Computed values

compound, case, theory, remark, initial-state O 1s binding-energy shift (relative to its element's mean in the defect-free film) [eV], initial-state O 1s binding-energy shift (relative to the same atom without the defect) [eV]
InGaZnO₄ in a low-density amorphous state at 5.53 g/cm³, "O atom (bonded to 2 Ga and 1 Zn; 3.32 Å from the defect) at interstitial H (charge +1; as a hydroxyl; nearest metals Ga at 2.5 Å, In at 2.7 Å, In at 2.7 Å, In at 2.8 Å and Zn at 3.1 Å)", r²SCAN, "not checked against measurements; a learned potential made the glass; without the cell's charged background, about 0.2 eV higher per unit of positive charge; with the core hole its sign may differ", -0.24, 0.25